Calculated properties

At the PBEsol on HSE06 geometries level, Ti on Hf's site next to a vacancy of O in HfO2 (Pca21) (charge -1, spin 1/2, on the O site with 4 Hf at a mean 2.18 Å, about C1 symmetry, nucleus: Ti with 6 O at 1.99 to 2.56 Å, part of the defect and with the most spin) (remark: transition-metal guests' couplings missed their lab check; the electron may be partly the host's own; the orbital term is left out, and may be large) shows a dipolar hyperfine constant T for ⁴⁷Ti (A∥ = a_iso + 2T) of 12.2 MHz.
According to PBEsol on HSE06 geometries, a pair made of a fluorine dopant on an oxygen site and a fluorine dopant on an oxygen site in rutile titania (charge 0, spin 1, about C2 symmetry, nucleus: Ti with 6 O at 1.91 to 2.00 Å, 3.56 Å from the atom with the most spin, mean of 2 alike) (remark: hardly checked against measurements for such a metal; the orbital term is left out, and may be large) has a dipolar hyperfine constant T for ⁴⁷Ti (A∥ = a_iso + 2T) of -0.17 MHz.
According to DD-PBE0 on HSE06 geometries, a pair made of an interstitial hydrogen atom and a titanium dopant on a hafnium site in hafnon (hafnium orthosilicate) (charge 0, spin 1/2, about C1 symmetry, nucleus: Ti with 8 O at 2.03 to 2.33 Å, part of the defect and with the most spin) (remark: transition-metal guests' couplings missed their lab check; the orbital term is left out, and may be large) has a dipolar hyperfine constant T for ⁴⁷Ti (A∥ = a_iso + 2T) of 18.8 MHz.
According to r²SCAN on HSE06 geometries, a pair made of a titanium dopant on a hafnium site and a carbon dopant on an oxygen site in ordered Hf0.5Zr0.5O2 (Pc, #7) (polar orthorhombic phase, Hf and Zr in alternate (001) planes, charge -1, spin 1/2, on the O site with 2 Hf and 1 Zr at a mean 2.11 Å, about C1 symmetry, nucleus: Ti with 1 C at 1.90 Å and 6 O at 2.06 to 2.42 Å, part of the defect, 1.9 Å from the atom with the most spin) (remark: transition-metal guests' couplings missed their lab check; this charge is never the stable one; the orbital term is left out, and may be large; in a test radical the isotropic part was over 25% off the all-electron value) has a dipolar hyperfine constant T for ⁴⁷Ti (A∥ = a_iso + 2T) of 2.11 MHz.